## cadmium metaarsenate [P$\bar{3}$1m, no. 162]
r²SCAN results
static dielectric constant ε$_{0}$: 10.5